Relaxed structures from a DFT study of Cu(P(CH3)3)Cp adsorbed on Al-terminated θ-CuAl2(001) precovered with 6.6 CH3 per nm²

They can include metastable forms and reference structures, such as a clean host or a free molecule. Learned potentials proposed many of the starting structures, and made any amorphous part.

A slab (Al80C20Cu31H50P), relaxed in rev-vdW-DF2 with the first 60 atoms held:
182
Lattice="13.5152 0 0 0 13.5152 0 0 0 27.5" pbc="T T F"
Al 2.275 0.068 6
Al 5.474 0.428 6
Al 13.447 2.275 6
Al 3.131 2.635 6
Al 7.681 2.771 6
Al 10.88 3.131 6
Al 5.338 4.978 6
Al 8.537 5.338 6
Al 13.087 5.474 6
Al 2.771 5.834 6
Al 10.744 7.681 6
Al 0.428 8.041 6
Al 4.978 8.177 6
Al 8.177 8.537 6
Al 2.635 10.384 6
Al 5.834 10.744 6
Al 10.384 10.88 6
Al 0.068 11.24 6
Al 8.041 13.087 6
Al 11.24 13.447 6
Cu 0 0 7.218
Cu 9.461 1.352 7.218
Cu 5.406 2.703 7.218
Cu 1.352 4.055 7.218
Cu 10.812 5.406 7.218
Cu 6.758 6.758 7.218
Cu 2.703 8.109 7.218
Cu 12.164 9.461 7.218
Cu 8.109 10.812 7.218
Cu 4.055 12.164 7.218
Al 3.987 0.924 8.435
Al 7.186 1.284 8.435
Al 11.736 1.419 8.435
Al 1.419 1.779 8.435
Al 9.393 3.627 8.435
Al 12.591 3.987 8.435
Al 3.627 4.122 8.435
Al 6.826 4.482 8.435
Al 1.284 6.33 8.435
Al 4.482 6.69 8.435
Al 9.033 6.826 8.435
Al 12.232 7.186 8.435
Al 6.69 9.033 8.435
Al 9.889 9.393 8.435
Al 0.924 9.529 8.435
Al 4.122 9.889 8.435
Al 12.096 11.736 8.435
Al 1.779 12.096 8.435
Al 6.33 12.232 8.435
Al 9.529 12.591 8.435
Cu 0 0 9.653
Cu 9.461 1.352 9.653
Cu 5.406 2.703 9.653
Cu 1.352 4.055 9.653
Cu 10.812 5.406 9.653
Cu 6.758 6.758 9.653
Cu 2.703 8.109 9.653
Cu 12.164 9.461 9.653
Cu 8.109 10.812 9.653
Cu 4.055 12.164 9.653
Al 10.914 3.092 10.717
Al 10.681 7.719 10.736
Al 5.022 8.216 10.713
Al 13.467 2.223 10.829
Al 5.358 4.959 10.819
Al 13.092 5.512 10.823
Al 2.797 5.784 10.791
Al 0.402 8.07 10.819
Al 2.553 10.421 10.849
Al 5.858 10.777 10.821
Al 11.254 13.422 10.833
Al 5.47 0.441 10.87
Al 7.682 2.794 10.888
Al 8.541 5.297 10.878
Al 8.116 8.567 10.871
Al 10.356 10.849 10.852
Al 7.997 13.091 10.862
Al 2.261 0.046 10.997
Al 3.105 2.615 10.973
Al 0.001 11.262 11.002
Cu 9.46 1.341 12.079
Cu 1.276 4.022 12.142
Cu 10.823 5.447 12.076
Cu 6.776 6.705 12.105
Cu 2.656 8.116 12.057
Cu 12.06 9.48 12.143
Cu 4.089 12.109 12.121
Cu 5.358 2.761 12.159
Cu 8.053 10.773 12.202
Cu 13.472 13.499 12.234
Al 12.39 3.744 12.875
Al 4.399 6.642 12.905
Al 9.143 7.084 12.922
Al 4.32 9.667 12.893
Al 9.723 12.494 12.933
Al 7.159 1.286 13.098
Al 9.542 3.568 13.149
Al 1.228 6.349 13.086
Al 4.064 0.849 13.175
Al 12.086 7.252 13.205
Al 0.768 9.194 13.303
Al 1.808 11.962 13.298
Al 3.392 4.102 13.447
Al 6.19 4.685 13.524
Al 12.279 11.633 13.546
Al 11.47 1.139 13.587
Al 0.738 1.941 13.571
Al 6.875 8.762 13.565
Al 9.935 9.665 13.569
Al 6.101 11.532 13.577
C 7.452 0.908 15.027
C 3.995 1.062 15.148
C 9.383 4.073 15.066
Cu 0.108 7.25 15.148
H 9.098 5.132 15.163
H 10.898 6.689 15.2
C 2.28 11.856 15.246
H 7.901 13.435 15.2
H 8.196 1.653 15.342
H 12.665 4.616 15.282
H 3.36 11.677 15.345
H 4.619 1.92 15.431
C 2.989 4.339 15.403
C 11.077 0.97 15.549
H 10.402 3.989 15.472
C 6.317 4.638 15.514
C 6.911 8.203 15.494
H 3.102 9.232 15.547
C 12.596 11.538 15.519
H 4.41 0.152 15.597
H 2.996 1.206 15.564
C 0.701 1.902 15.574
H 1.9 4.387 15.554
C 9.897 9.822 15.561
C 6.143 11.546 15.579
H 10.18 0.359 15.729
H 6.566 1.007 15.663
H 8.712 3.477 15.693
H 3.402 5.324 15.669
H 7.732 7.503 15.713
H 5.969 7.666 15.689
H 1.743 11.023 15.715
H 3.716 7.577 15.757
H 12.911 10.526 15.816
H 13.357 12.254 15.849
H 2.034 12.77 15.804
H 0.622 0.864 15.929
H 13.317 2.434 15.915
H 6.424 3.605 15.882
H 5.391 5.05 15.934
H 7.151 5.233 15.901
C 11.742 6.602 15.898
H 5.465 10.763 15.95
H 9.557 10.813 15.902
H 7.159 11.305 15.928
H 10.888 1.97 15.97
H 9.223 9.064 15.98
H 10.9 9.647 15.969
H 11.659 11.768 16.042
H 5.851 12.497 16.036
H 11.907 0.524 16.107
H 1.565 2.372 16.052
H 3.417 3.6 16.094
C 12.476 5.356 16.062
H 6.977 9.043 16.197
C 3.21 8.409 16.267
P 1.567 7.839 16.843
H 3.83 8.744 17.112
C 11.603 7.157 17.228
C 12.749 5.184 17.419
H 0.797 10.114 17.357
H 11.062 8.069 17.468
H 2.407 5.672 17.613
H 13.299 4.349 17.852
C 1.024 9.21 17.935
C 12.203 6.288 18.133
C 2.082 6.6 18.099
H 0.111 8.896 18.458
H 2.913 7.018 18.688
H 1.813 9.44 18.668
H 1.238 6.376 18.759
H 12.259 6.436 19.211

A slab (Al80C20Cu31H50P), relaxed in rev-vdW-DF2 with the first 60 atoms held:
182
Lattice="13.5152 0 0 0 13.5152 0 0 0 27.5" pbc="T T F"
Al 2.275 0.068 6
Al 5.474 0.428 6
Al 13.447 2.275 6
Al 3.131 2.635 6
Al 7.681 2.771 6
Al 10.88 3.131 6
Al 5.338 4.978 6
Al 8.537 5.338 6
Al 13.087 5.474 6
Al 2.771 5.834 6
Al 10.744 7.681 6
Al 0.428 8.041 6
Al 4.978 8.177 6
Al 8.177 8.537 6
Al 2.635 10.384 6
Al 5.834 10.744 6
Al 10.384 10.88 6
Al 0.068 11.24 6
Al 8.041 13.087 6
Al 11.24 13.447 6
Cu 0 0 7.218
Cu 9.461 1.352 7.218
Cu 5.406 2.703 7.218
Cu 1.352 4.055 7.218
Cu 10.812 5.406 7.218
Cu 6.758 6.758 7.218
Cu 2.703 8.109 7.218
Cu 12.164 9.461 7.218
Cu 8.109 10.812 7.218
Cu 4.055 12.164 7.218
Al 3.987 0.924 8.435
Al 7.186 1.284 8.435
Al 11.736 1.419 8.435
Al 1.419 1.779 8.435
Al 9.393 3.627 8.435
Al 12.591 3.987 8.435
Al 3.627 4.122 8.435
Al 6.826 4.482 8.435
Al 1.284 6.33 8.435
Al 4.482 6.69 8.435
Al 9.033 6.826 8.435
Al 12.232 7.186 8.435
Al 6.69 9.033 8.435
Al 9.889 9.393 8.435
Al 0.924 9.529 8.435
Al 4.122 9.889 8.435
Al 12.096 11.736 8.435
Al 1.779 12.096 8.435
Al 6.33 12.232 8.435
Al 9.529 12.591 8.435
Cu 0 0 9.653
Cu 9.461 1.352 9.653
Cu 5.406 2.703 9.653
Cu 1.352 4.055 9.653
Cu 10.812 5.406 9.653
Cu 6.758 6.758 9.653
Cu 2.703 8.109 9.653
Cu 12.164 9.461 9.653
Cu 8.109 10.812 9.653
Cu 4.055 12.164 9.653
Al 2.223 0.027 10.849
Al 5.489 0.379 10.81
Al 3.097 2.601 10.814
Al 7.685 2.763 10.789
Al 5.264 5.008 10.846
Al 8.527 5.318 10.785
Al 10.721 7.679 10.808
Al 0.389 7.959 10.815
Al 8.164 8.54 10.784
Al 2.599 10.386 10.774
Al 10.386 10.97 10.834
Al 0.041 11.26 10.787
Al 8.047 13.066 10.799
Al 10.975 3.088 10.858
Al 13.088 5.432 10.928
Al 2.735 5.83 10.916
Al 4.984 8.242 10.858
Al 11.26 13.456 10.912
Al 13.493 2.241 11.027
Al 5.813 10.779 10.957
Cu 9.454 1.281 12.098
Cu 5.357 2.711 12.104
Cu 10.774 5.414 12.072
Cu 6.773 6.77 12.081
Cu 2.674 8.11 12.08
Cu 12.094 9.473 12.07
Cu 8.052 10.852 12.125
Cu 1.389 4.028 12.195
Cu 3.964 12.079 12.158
Cu 13.504 13.484 12.209
Al 3.748 0.899 12.92
Al 9.753 9.237 12.877
Al 0.91 9.693 12.867
Al 7.103 1.21 12.957
Al 9.384 3.558 13.017
Al 6.877 4.428 13.017
Al 4.461 6.675 13.05
Al 6.664 9.024 13.108
Al 1.29 6.336 13.229
Al 12.027 7.22 13.235
Al 11.616 1.215 13.319
Al 12.602 4.118 13.258
Al 8.932 6.565 13.285
Al 12.491 11.545 13.418
Al 3.47 3.515 13.527
Al 3.518 9.976 13.502
Al 6.077 12.255 13.478
Al 8.89 12.74 13.466
Al 1.194 1.806 13.554
Al 1.814 12.313 13.563
C 9.773 8.142 14.682
Cu 8.494 4.866 14.954
C 4.684 6.301 14.995
C 11.256 7.891 15.054
H 11.828 8.825 15.125
C 6.564 9.284 15.092
C 12.214 4.426 15.193
H 5.579 5.678 15.159
C 1.26 6.608 15.222
H 9.419 9.062 15.204
C 11.247 1.303 15.284
H 10.156 1.275 15.416
H 11.133 4.288 15.359
H 12.426 5.477 15.416
C 9.002 6.97 15.425
H 4.898 7.282 15.437
H 7.53 9.709 15.406
H 5.794 9.987 15.42
C 12.322 11.265 15.396
C 9.143 12.364 15.412
C 5.683 12.457 15.439
C 1.031 2.099 15.533
C 3.905 3.376 15.483
H 3.837 5.869 15.534
H 2.147 7.185 15.51
C 3.339 9.627 15.475
H 5.546 0.026 15.6
H 0.378 7.17 15.563
H 6.405 8.345 15.635
H 8.822 11.329 15.611
C 1.856 12.539 15.557
H 11.625 2.228 15.722
H 4.921 3.755 15.651
H 1.27 5.641 15.747
H 7.995 7.283 15.725
H 2.266 9.479 15.672
H 13.132 10.577 15.687
H 11.368 10.8 15.679
H 11.688 0.461 15.834
H 3.887 2.309 15.751
H 1.102 3.171 15.755
H 3.855 8.712 15.781
H 4.758 11.964 15.757
H 10.165 12.482 15.774
H 12.774 3.815 15.906
H 2.776 13.026 15.913
H 1.001 13.133 15.899
H 1.88 1.604 16.02
H 0.111 1.704 15.978
H 1.784 11.554 16.035
H 12.451 12.18 15.989
H 8.496 13.024 16.007
H 7.888 1.49 16.059
H 3.687 10.441 16.123
H 6.501 12.123 16.093
H 6.295 2.267 16.222
H 3.219 3.905 16.16
C 11.165 7.173 16.337
C 9.922 6.682 16.548
C 7.272 2.132 16.703
P 8.102 3.748 16.893
H 12.002 7.061 17.029
H 10.164 2.588 17.431
H 9.615 6.137 17.439
H 6.024 4.843 17.532
H 7.13 1.637 17.677
C 9.521 3.3 17.967
C 6.982 4.65 18.035
H 10.122 4.184 18.215
H 7.425 5.617 18.312
H 9.156 2.831 18.893
H 6.799 4.062 18.948

A slab (Al80C20Cu31H50P), relaxed in rev-vdW-DF2 with the first 60 atoms held:
182
Lattice="13.5152 0 0 0 13.5152 0 0 0 27.5" pbc="T T F"
Al 2.275 0.068 6
Al 5.474 0.428 6
Al 13.447 2.275 6
Al 3.131 2.635 6
Al 7.681 2.771 6
Al 10.88 3.131 6
Al 5.338 4.978 6
Al 8.537 5.338 6
Al 13.087 5.474 6
Al 2.771 5.834 6
Al 10.744 7.681 6
Al 0.428 8.041 6
Al 4.978 8.177 6
Al 8.177 8.537 6
Al 2.635 10.384 6
Al 5.834 10.744 6
Al 10.384 10.88 6
Al 0.068 11.24 6
Al 8.041 13.087 6
Al 11.24 13.447 6
Cu 0 0 7.218
Cu 9.461 1.352 7.218
Cu 5.406 2.703 7.218
Cu 1.352 4.055 7.218
Cu 10.812 5.406 7.218
Cu 6.758 6.758 7.218
Cu 2.703 8.109 7.218
Cu 12.164 9.461 7.218
Cu 8.109 10.812 7.218
Cu 4.055 12.164 7.218
Al 3.987 0.924 8.435
Al 7.186 1.284 8.435
Al 11.736 1.419 8.435
Al 1.419 1.779 8.435
Al 9.393 3.627 8.435
Al 12.591 3.987 8.435
Al 3.627 4.122 8.435
Al 6.826 4.482 8.435
Al 1.284 6.33 8.435
Al 4.482 6.69 8.435
Al 9.033 6.826 8.435
Al 12.232 7.186 8.435
Al 6.69 9.033 8.435
Al 9.889 9.393 8.435
Al 0.924 9.529 8.435
Al 4.122 9.889 8.435
Al 12.096 11.736 8.435
Al 1.779 12.096 8.435
Al 6.33 12.232 8.435
Al 9.529 12.591 8.435
Cu 0 0 9.653
Cu 9.461 1.352 9.653
Cu 5.406 2.703 9.653
Cu 1.352 4.055 9.653
Cu 10.812 5.406 9.653
Cu 6.758 6.758 9.653
Cu 2.703 8.109 9.653
Cu 12.164 9.461 9.653
Cu 8.109 10.812 9.653
Cu 4.055 12.164 9.653
Al 2.266 0.049 10.828
Al 5.488 0.443 10.826
Al 13.476 2.246 10.817
Al 3.103 2.596 10.76
Al 10.882 3.109 10.798
Al 5.318 5.021 10.761
Al 8.507 5.283 10.846
Al 2.776 5.854 10.789
Al 10.737 7.687 10.752
Al 8.164 8.555 10.821
Al 10.386 10.866 10.842
Al 0.146 11.212 10.831
Al 7.696 2.783 10.891
Al 13.099 5.53 10.876
Al 0.446 8.02 10.894
Al 4.983 8.195 10.935
Al 2.646 10.385 10.908
Al 5.824 10.726 10.906
Al 8.028 13.1 10.851
Al 11.267 13.489 10.864
Cu 5.431 2.742 12.075
Cu 1.371 4.059 12.076
Cu 10.812 5.33 12.095
Cu 6.758 6.811 12.124
Cu 12.178 9.417 12.1
Cu 4.048 12.218 12.115
Cu 0.063 0.046 12.173
Cu 9.484 1.398 12.182
Cu 2.755 8.09 12.153
Cu 8.112 10.751 12.212
Al 12.601 3.71 12.903
Al 3.707 4.28 12.913
Al 9.179 6.993 12.874
Al 12.069 11.756 12.947
Al 3.889 1.089 12.999
Al 9.593 12.575 12.999
Al 6.356 12.322 13.14
Al 7.168 1.35 13.194
Al 6.589 4.608 13.192
Al 0.92 9.426 13.175
Al 4.122 9.966 13.168
Al 11.89 7.256 13.322
Al 1.704 6.179 13.365
Al 1.303 1.986 13.525
Al 4.598 6.853 13.499
Al 2 12.726 13.507
Al 11.715 1.062 13.576
Al 10.042 3.407 13.562
Al 7.35 8.789 13.599
Al 10.122 9.68 13.565
C 7.081 4.571 15.111
C 0.707 9.662 15.135
C 4.434 10.189 15.123
Cu 6.654 0.102 15.27
H 7.926 5.241 15.316
C 1.366 6.055 15.322
C 11.773 6.789 15.269
H 7.362 11.041 15.294
H 4.547 11.261 15.344
C 1.03 2.523 15.448
H 11.956 5.712 15.389
H 13.475 8.913 15.434
H 0.304 10.643 15.414
H 9.292 12.926 15.418
C 11.689 0.619 15.536
H 7.339 3.568 15.472
H 0.486 5.443 15.546
C 4.504 6.982 15.5
H 5.305 9.661 15.517
C 10.573 10.035 15.494
C 1.925 12.622 15.499
H 0.042 2.972 15.631
H 4.877 3.251 15.566
C 10.037 3.545 15.56
H 10.728 6.973 15.566
C 7.566 8.453 15.572
H 11.521 10.589 15.575
H 1.775 3.298 15.679
H 6.221 4.945 15.687
H 7.516 7.363 15.715
H 1.624 9.486 15.714
H 3.556 9.809 15.664
H 11.842 13.059 15.724
H 3.586 2.049 15.773
H 2.241 5.552 15.759
H 1.258 7.031 15.812
H 3.639 7.582 15.813
H 11.055 3.32 15.913
H 9.776 4.551 15.912
H 4.351 5.964 15.893
H 8.557 8.79 15.9
H 2.316 11.686 15.911
H 0.898 12.772 15.865
H 2.54 13.448 15.885
H 10.728 0.901 15.987
H 9.354 2.817 16.025
H 12.426 7.334 15.961
H 5.399 7.393 15.977
H 10.704 9.094 16.047
H 9.801 10.629 16.002
H 12.477 1.169 16.066
C 7.428 11.809 16.063
H 1.159 1.692 16.157
H 6.839 8.92 16.249
C 8.531 12.734 16.176
C 4.401 2.576 16.288
P 5.597 1.337 16.901
H 3.974 3.161 17.119
C 6.892 11.648 17.385
H 7.272 3.02 17.507
C 8.648 13.109 17.527
H 3.87 13.239 17.536
H 6.05 11.009 17.645
H 9.396 0.274 17.932
C 4.526 0.416 18.079
C 6.621 2.329 18.057
C 7.644 12.431 18.265
H 7.249 1.651 18.646
H 3.909 1.125 18.654
H 5.966 2.909 18.727
H 5.156 13.348 18.759
H 7.474 12.529 19.337

A slab (Al80C20Cu31H50P), relaxed in rev-vdW-DF2 with the first 60 atoms held:
182
Lattice="13.5152 0 0 0 13.5152 0 0 0 27.5" pbc="T T F"
Al 2.275 0.068 6
Al 5.474 0.428 6
Al 13.447 2.275 6
Al 3.131 2.635 6
Al 7.681 2.771 6
Al 10.88 3.131 6
Al 5.338 4.978 6
Al 8.537 5.338 6
Al 13.087 5.474 6
Al 2.771 5.834 6
Al 10.744 7.681 6
Al 0.428 8.041 6
Al 4.978 8.177 6
Al 8.177 8.537 6
Al 2.635 10.384 6
Al 5.834 10.744 6
Al 10.384 10.88 6
Al 0.068 11.24 6
Al 8.041 13.087 6
Al 11.24 13.447 6
Cu 0 0 7.218
Cu 9.461 1.352 7.218
Cu 5.406 2.703 7.218
Cu 1.352 4.055 7.218
Cu 10.812 5.406 7.218
Cu 6.758 6.758 7.218
Cu 2.703 8.109 7.218
Cu 12.164 9.461 7.218
Cu 8.109 10.812 7.218
Cu 4.055 12.164 7.218
Al 3.987 0.924 8.435
Al 7.186 1.284 8.435
Al 11.736 1.419 8.435
Al 1.419 1.779 8.435
Al 9.393 3.627 8.435
Al 12.591 3.987 8.435
Al 3.627 4.122 8.435
Al 6.826 4.482 8.435
Al 1.284 6.33 8.435
Al 4.482 6.69 8.435
Al 9.033 6.826 8.435
Al 12.232 7.186 8.435
Al 6.69 9.033 8.435
Al 9.889 9.393 8.435
Al 0.924 9.529 8.435
Al 4.122 9.889 8.435
Al 12.096 11.736 8.435
Al 1.779 12.096 8.435
Al 6.33 12.232 8.435
Al 9.529 12.591 8.435
Cu 0 0 9.653
Cu 9.461 1.352 9.653
Cu 5.406 2.703 9.653
Cu 1.352 4.055 9.653
Cu 10.812 5.406 9.653
Cu 6.758 6.758 9.653
Cu 2.703 8.109 9.653
Cu 12.164 9.461 9.653
Cu 8.109 10.812 9.653
Cu 4.055 12.164 9.653
Al 13.08 5.539 10.746
Al 2.253 0.011 10.845
Al 13.445 2.242 10.84
Al 3.104 2.583 10.76
Al 10.886 3.13 10.781
Al 5.373 4.978 10.827
Al 2.819 5.836 10.776
Al 10.745 7.696 10.825
Al 0.428 8.093 10.832
Al 4.981 8.147 10.834
Al 2.592 10.389 10.847
Al 5.83 10.744 10.838
Al 7.994 13.108 10.848
Al 5.475 0.425 10.867
Al 7.7 2.809 10.896
Al 8.523 5.319 10.893
Al 8.137 8.553 10.867
Al 10.362 10.816 10.906
Al 0.092 11.235 10.857
Al 11.259 13.458 10.855
Cu 9.487 1.389 12.122
Cu 5.409 2.747 12.114
Cu 1.329 4.01 12.084
Cu 10.815 5.421 12.098
Cu 2.653 8.077 12.102
Cu 4.037 12.154 12.142
Cu 0.021 0.043 12.194
Cu 6.722 6.747 12.18
Cu 12.171 9.409 12.181
Cu 8.057 10.783 12.212
Al 12.551 3.794 12.93
Al 9.124 7.085 12.947
Al 4.266 9.739 12.921
Al 3.809 1.085 12.977
Al 3.564 4.312 12.976
Al 1.034 6.271 12.966
Al 12.06 11.744 13.013
Al 9.586 12.575 12.99
Al 7.155 1.255 13.075
Al 9.9 3.481 13.41
Al 1.216 1.95 13.534
Al 6.191 4.687 13.506
Al 4.426 6.928 13.512
Al 0.714 8.891 13.504
Al 1.974 12.698 13.505
Al 11.643 1.133 13.564
Al 11.916 7.17 13.571
Al 6.926 8.855 13.578
Al 10.006 9.674 13.588
Al 6.085 11.602 13.56
C 7.277 0.967 15.033
H 7.822 0.057 15.323
H 7.87 1.824 15.387
C 9.723 3.887 15.351
C 0.942 9.221 15.446
C 11.469 0.788 15.536
C 0.989 2.331 15.484
C 6.432 4.56 15.477
H 9.093 4.766 15.545
C 11.644 7.009 15.547
C 4.067 7.241 15.456
C 10.234 10.144 15.529
C 5.813 11.733 15.54
C 1.984 12.364 15.466
H 6.309 0.98 15.55
H 3.066 6.822 15.65
C 7.212 8.64 15.553
H 0.171 3.036 15.693
H 10.741 4.131 15.696
H 4.038 8.304 15.74
H 1.957 9.554 15.694
H 11.276 10.433 15.742
H 2.655 11.538 15.738
H 10.446 0.471 15.795
H 7.004 3.682 15.796
H 10.596 6.816 15.82
H 7.84 7.766 15.786
H 0.224 9.954 15.844
H 9.589 10.99 15.816
H 5.185 12.603 15.782
H 1.914 2.803 15.857
H 5.421 4.49 15.91
H 6.913 5.462 15.883
H 12.253 6.169 15.919
H 5.279 10.829 15.869
H 0.988 12.161 15.885
H 2.375 13.279 15.936
H 12.16 13.511 15.865
H 9.357 3.048 15.959
H 0.772 8.263 15.964
H 7.691 9.526 15.99
H 0.802 1.421 16.073
H 11.698 1.698 16.112
H 4.782 6.724 16.112
H 11.976 7.912 16.08
H 6.242 8.502 16.051
H 6.746 11.802 16.117
H 9.984 9.288 16.172
H 1.297 5.479 16.287
H 3.85 1.724 16.59
H 5.189 2.61 17.36
C 1.187 5.494 17.371
C 4.435 1.826 17.516
H 4.942 0.872 17.732
H 12.902 4.188 17.711
H 2.858 6.842 18.037
C 0.177 4.814 18.118
H 1.685 0.618 18.315
C 2.014 6.208 18.293
Cu 2.184 4.067 18.679
P 3.331 2.308 18.902
C 2.364 0.77 19.165
H 3.024 13.41 19.263
C 0.382 5.102 19.497
C 1.516 5.961 19.607
H 1.757 0.875 20.075
H 5.225 3.094 20.206
C 4.499 2.277 20.318
H 13.289 4.739 20.322
H 5.036 1.317 20.37
H 1.921 6.371 20.529
H 3.945 2.436 21.252

A slab (Al80C12Cu30H36), relaxed in rev-vdW-DF2 with the first 60 atoms held:
158
Lattice="13.5152 0 0 0 13.5152 0 0 0 27.5" pbc="T T F"
Al 2.275 0.068 6
Al 5.474 0.428 6
Al 13.447 2.275 6
Al 3.131 2.635 6
Al 7.681 2.771 6
Al 10.88 3.131 6
Al 5.338 4.978 6
Al 8.537 5.338 6
Al 13.087 5.474 6
Al 2.771 5.834 6
Al 10.744 7.681 6
Al 0.428 8.041 6
Al 4.978 8.177 6
Al 8.177 8.537 6
Al 2.635 10.384 6
Al 5.834 10.744 6
Al 10.384 10.88 6
Al 0.068 11.24 6
Al 8.041 13.087 6
Al 11.24 13.447 6
Cu 0 0 7.218
Cu 9.461 1.352 7.218
Cu 5.406 2.703 7.218
Cu 1.352 4.055 7.218
Cu 10.812 5.406 7.218
Cu 6.758 6.758 7.218
Cu 2.703 8.109 7.218
Cu 12.164 9.461 7.218
Cu 8.109 10.812 7.218
Cu 4.055 12.164 7.218
Al 3.987 0.924 8.435
Al 7.186 1.284 8.435
Al 11.736 1.419 8.435
Al 1.419 1.779 8.435
Al 9.393 3.627 8.435
Al 12.591 3.987 8.435
Al 3.627 4.122 8.435
Al 6.826 4.482 8.435
Al 1.284 6.33 8.435
Al 4.482 6.69 8.435
Al 9.033 6.826 8.435
Al 12.232 7.186 8.435
Al 6.69 9.033 8.435
Al 9.889 9.393 8.435
Al 0.924 9.529 8.435
Al 4.122 9.889 8.435
Al 12.096 11.736 8.435
Al 1.779 12.096 8.435
Al 6.33 12.232 8.435
Al 9.529 12.591 8.435
Cu 0 0 9.653
Cu 9.461 1.352 9.653
Cu 5.406 2.703 9.653
Cu 1.352 4.055 9.653
Cu 10.812 5.406 9.653
Cu 6.758 6.758 9.653
Cu 2.703 8.109 9.653
Cu 12.164 9.461 9.653
Cu 8.109 10.812 9.653
Cu 4.055 12.164 9.653
Al 13.079 5.539 10.748
Al 13.445 2.245 10.835
Al 3.099 2.575 10.751
Al 10.886 3.129 10.778
Al 5.376 4.976 10.827
Al 2.823 5.834 10.768
Al 10.74 7.698 10.822
Al 0.427 8.091 10.824
Al 4.983 8.144 10.835
Al 2.591 10.387 10.848
Al 5.827 10.744 10.842
Al 7.993 13.107 10.849
Al 2.247 0.003 10.85
Al 5.473 0.421 10.868
Al 7.698 2.809 10.899
Al 8.525 5.319 10.897
Al 8.133 8.551 10.874
Al 10.361 10.819 10.907
Al 0.091 11.238 10.861
Al 11.259 13.461 10.859
Cu 9.48 1.387 12.122
Cu 5.404 2.743 12.109
Cu 1.323 4.014 12.079
Cu 10.819 5.425 12.095
Cu 2.659 8.073 12.097
Cu 4.025 12.153 12.149
Cu 0.017 0.058 12.202
Cu 6.717 6.74 12.186
Cu 12.169 9.413 12.178
Cu 8.054 10.781 12.215
Al 12.541 3.787 12.925
Al 4.264 9.734 12.923
Al 3.801 1.091 12.973
Al 3.559 4.306 12.96
Al 1.044 6.28 12.956
Al 9.124 7.083 12.953
Al 12.057 11.751 13.015
Al 9.581 12.574 12.995
Al 7.146 1.253 13.079
Al 9.867 3.494 13.387
Al 6.176 4.681 13.513
Al 4.405 6.923 13.536
Al 0.722 8.91 13.477
Al 1.965 12.732 13.526
Al 11.632 1.143 13.567
Al 1.207 1.985 13.567
Al 11.925 7.175 13.559
Al 6.916 8.851 13.579
Al 10.005 9.669 13.587
Al 6.08 11.605 13.561
C 7.266 0.961 15.038
H 7.76 0.023 15.329
C 9.687 3.922 15.322
H 7.91 1.783 15.385
C 0.979 9.247 15.414
C 11.45 0.821 15.539
C 1.071 2.405 15.523
C 6.397 4.494 15.48
H 9.066 4.81 15.5
C 11.724 6.983 15.544
C 4.04 7.169 15.492
C 10.242 10.114 15.532
C 5.809 11.722 15.538
C 1.935 12.414 15.487
H 6.304 1.031 15.564
C 7.181 8.629 15.554
H 1.967 9.666 15.639
H 0.479 3.314 15.713
H 10.707 4.158 15.665
H 3.082 6.662 15.703
H 11.282 10.409 15.743
H 10.422 0.522 15.801
H 7.006 3.634 15.776
H 7.752 7.717 15.79
H 3.929 8.222 15.791
H 0.212 9.91 15.84
H 9.592 10.95 15.838
H 2.674 11.661 15.789
H 5.218 12.612 15.799
H 12.13 0.024 15.881
H 2.093 2.585 15.901
H 9.309 3.098 15.942
H 5.388 4.354 15.901
H 6.83 5.401 15.927
H 12.348 6.132 15.868
H 10.689 6.782 15.855
H 0.907 8.271 15.919
H 5.239 10.834 15.854
H 0.949 12.113 15.867
H 6.202 8.552 16.046
H 7.71 9.485 15.993
H 2.21 13.364 15.969
H 0.634 1.585 16.11
H 11.688 1.736 16.101
H 4.811 6.708 16.124
H 12.075 7.878 16.077
H 6.744 11.742 16.116
H 10.003 9.246 16.163
